r²SCAN+rVV10 run on Mg-doped wurtzite ZnO with Mg on 50% of cation sites, 0 GPa, one Zn24Mg24O48 quasirandom supercell, spatially uniform +P to −P switching through P6_3/mmc finished: transition-state cell volume normalized per cation site = 22.71 Å³, c/a ratio at the transition state = 1.369, theoretical energy gap (at the transition state) = 2.5 eV